DFT results

* tetragonal Ca2AuZn4Ge3 [P-4m2]: r²SCAN C11 123 GPa, C12 34.1 GPa, C13 52.8 GPa, C33 146 GPa, C44 29.0 GPa, C66 27.1 GPa
* hexagonal GaHfTa2N2 [P63/mmc]: r²SCAN Hf NQCC (absolute value) 83.0 MHz, highest zero-field quadrupole resonance frequency of the Hf nuclei 17.8 MHz, principal EFG component V_zz at the Ta site 6.98 ×10²¹ V/m², asymmetry parameter of the electric field gradient at Ta 0.00, Ta NQCC (absolute value) 535 MHz, highest zero-field quadrupole resonance frequency of the Ta nuclei 115 MHz
* monoclinic Li2ThSnSe4 [P2/m]: r2SCAN + spin-orbit coupling VB spin splitting 0.00 meV, valence-band spin-splitting strength α_v 0.00 eV Å, CB spin splitting 0.00 meV, spin-splitting coefficient α_CB 0.00 eV Å
* monoclinic SrN2 [C2/c]: HSE max. abs. magnetic moment per N atom (within atomic spheres) 0.28 μ_B
* SrTeO4 [I41/a]: r2SCAN shifted to the HSE06 gap n_∞ 1.83, high-frequency dielectric constant 3.33, real part of the complex refractive index at 589 nm 1.86, optical birefringence (λ → ∞) 0.024, birefringence Δn at 589 nm 0.024, Abbe number V_d 34
* triclinic TlIn2TiBr6 [P-1]: HSE calculated band gap 2.11 eV
* orthorhombic Mn2Si [Immm]: r²SCAN shear elastic modulus 67.3 GPa, Young's modulus of elasticity 161 GPa, Poisson ratio 0.20, calculated density 6.02 g/cm3, incompressibility K 88.0 GPa, A^U 0.49; vs expt.: Mn2Si (phase not stated): density = 6.2 g/cm³ (288 K)
* Ba2Pd2Ag15 [R-3m]: r²SCAN principal EFG component V_zz at the Ba site 1.78 ×10²¹ V/m², asymmetry parameter of the electric field gradient at Ba 0.00, Ba NQCC (absolute value) 10.2 MHz, highest zero-field quadrupole resonance frequency of the Ba nuclei 5.08 MHz, principal EFG component V_zz at the Pd site 3.23 ×10²¹ V/m², asymmetry parameter of the electric field gradient at Pd 0.00
* Bi2MoO6 [Pbca]: r2SCAN shifted to the HSE06 gap n_∞ 2.74, high-frequency dielectric constant 7.51, real part of the complex refractive index at 589 nm 3.13, optical birefringence (λ → ∞) 0.035, birefringence Δn at 589 nm 0.459, direct absorption onset at α = 1 μm⁻¹ 1.53 eV
* tetragonal Ba3Lu2O6 [I4/mmm]: HSE calculated direct band gap 3.87 eV, calculated E_g (with SOC) 3.87 eV, calculated direct band gap with SOC 3.87 eV
* monoclinic Sr2HgO2At2 [C2/m]: r2SCAN shifted to the HSE06 gap + spin-orbit coupling n_∞ 2.22, high-frequency dielectric constant 4.94, real part of the complex refractive index at 589 nm 2.35, optical birefringence (λ → ∞) 0.096, birefringence Δn at 589 nm 0.127, direct absorption onset at α = 1 μm⁻¹ 2.77 eV
* hexagonal Ti5Te [P-62m]: r²SCAN resistivity–mean free path product along the worst axis 19.1 ×10⁻¹⁶ Ω m², transport spin polarisation -7 %
* hexagonal NH4MgBr3 [P63]: r2SCAN+rVV10 m_e* in the ab plane 0.33 m_0, electron effective mass along the c axis 0.34 m_0
* Ba2Ag(PO4)2 [C2/m]: r²SCAN effective mass of electrons 4.40 m_0
* triclinic Tl2Cr2O7 [P-1]: r2SCAN shifted to the HSE06 gap direct absorption onset at α = 1 μm⁻¹ 3.15 eV, calculated optical absorption onset relative to E_g 0.06 eV, direct absorption onset at α = 10 μm⁻¹ 3.25 eV, direct optical absorption coefficient α at λ = 589 nm 0.00 per μm, ideal solar cell efficiency η (thickness L = 0.5 μm, direct absorption) 3.0 %
* hexagonal BaPd3Si2 [P6/mmm]: r²SCAN resistivity–mean free path product along the worst axis 16.1 ×10⁻¹⁶ Ω m²
* hexagonal YPt2Sn [P63/mmc]: r²SCAN Im ε_inter at ħω = 3 eV 10, Im ε_inter at ħω = 5 eV 9.2
* monoclinic Y5ZrSb6 [C2/m]: r2SCAN+rVV10 mean Bader atomic volume of yttrium 16.7 Å^3, mean Bader atomic volume of zirconium 16.8 Å^3, mean Bader atomic volume of antimony 40.3 Å^3
* monoclinic Cu3AgIn [C2/m]: r²SCAN Im ε_inter at ħω = 3 eV 9.7, Im ε_inter at ħω = 5 eV 4.5
* Sc4Ru2PdCu [R-3m], 99Ru Mössbauer spectrum: r²SCAN chemical isomer shift of Ru relative to ruthenium metal 0.08 mm/s, eQV_zz(Ru) -0.03 mm/s, principal EFG component V_zz at the Ru site -0.42 ×10²¹ V/m², asymmetry parameter of the electric field gradient at Ru 0.00
* monoclinic Zr3Au4Ge4 [Pm]: r²SCAN electron occupation of the 4p subshell per germanium atom 3.1, centre of gravity of the occupied Ge 4p states with respect to the Fermi energy -3.52 eV
* monoclinic Li7Co3Mn2O12 [C2/m]: r2SCAN+U conduction-band density-of-states effective mass 5.3 m_0, N_c at 300 K 3e+20 cm⁻³, energy of the next same-spin conduction band above the lowest conduction band 0.06 eV, energy of the opposite-spin conduction band minimum above the CBM 0.45 eV, effective hole mass 4.9 m_0, density-of-states mass m_d* for holes 15 m_0
* orthorhombic AgCrSnSe3 [Cmcm]: r2SCAN shifted to the HSE06 gap calculated optical absorption onset relative to E_g 0.50 eV, direct absorption onset at α = 10 μm⁻¹ 1.77 eV, direct optical absorption coefficient α at λ = 589 nm 22 per μm, ideal solar cell efficiency η (thickness L = 0.5 μm, direct absorption) 19.2 %
* cubic MgPdAuGa [F-43m]: r²SCAN wavelength at the reflectance minimum 540 nm, dip reflectance 25 %
* monoclinic Sc2CoSn2 [C2/m]: r²SCAN density of states at the Fermi energy 0.44 per eV per atom
* trigonal Cu10GaAl6 [P-31m]: r²SCAN mean Bader atomic volume of copper 15.7 Å^3, mean Bader atomic volume of gallium 18.4 Å^3, mean Bader atomic volume of aluminum 7.7 Å^3
* rhombohedral Th4P3S [R-3m]: r²SCAN electron occupation of the 3p subshell per sulfur atom 4.3, centre of gravity of the occupied S 3p states with respect to the Fermi energy -5.23 eV
* orthorhombic Hf5TiIn6 [Immm]: r²SCAN average Bader charge of Hf 0.79 e, average Bader charge of Ti 0.85 e, average Bader charge of In -0.80 e
* tetragonal Ti3Mo2In [P4/mmm]: r²SCAN ratio of absorption cross-section to particle volume for a small sphere suspended in water at wavelengths of 400 to 700 nm 11 μm²/μm³, ratio of absorption cross-section to particle volume for a small sphere suspended in water at wavelengths of 700 to 1350 nm 4.6 μm²/μm³
* orthorhombic Cs2Bi2MnS5 [Pnma]: r2SCAN+rVV10 bulk elastic modulus 33 GPa
* rhombohedral HgInSCl [R3m]: r2SCAN+rVV10 mean atomic volume 27.0 Å3/atom
* orthorhombic Sr2InGeS5 [Cmc21]: r²SCAN mean Bader atomic volume of strontium 18.9 Å^3, mean Bader atomic volume of indium 16.3 Å^3, mean Bader atomic volume of germanium 14.4 Å^3, mean Bader atomic volume of sulfur 29.0 Å^3